Computed values

formula  space group  system  lab value  method  result
TeSe  P3221  -1.6% biaxial strain in the (0001) plane  unstrained Se0.5Te0.5 (alloy, P3121): optical gap = 0.75 eV (approximate, nominal composition, optical absorption)  LDA  calculated energy band gap 0.00 eV
Nb2CoInS2  Pm  -1.5% biaxial strain in the (001) plane  -  GGA-PBE  longest center-to-vertex distance in the In coordination polyhedron 2.939 Å; strain component in the direction normal to (001) 1.479 %